Calculated properties

Within HSE06 (relaxed in HSE06), H_i in low-density a-InGaZnO4 (ρ = 4.75 g/cm³) (mean across sites) (remark: a learned potential made the glass; not checked against measurements; leaves out levels buried in the valence band, so may be too shallow; some of its traps are shallow in r2SCAN, and may ionise in a larger cell) is found to have a filled Kohn-Sham defect level relative to the conduction band minimum (charge -1, as a hydroxyl beside two trapped electrons) of -1.05 eV.
V_O in a-In-Ga-O (In:Ga = 1:1) (mean across sites) was studied in HSE06 (remark: a learned potential made the glass; probably too shallow; leaves out levels buried in the valence band, so may be too shallow; some of its traps are shallow in r2SCAN, and may ionise in a larger cell), where its ε_def − E_CBM (occupied Kohn-Sham level), q = 0 equals -1.43 eV.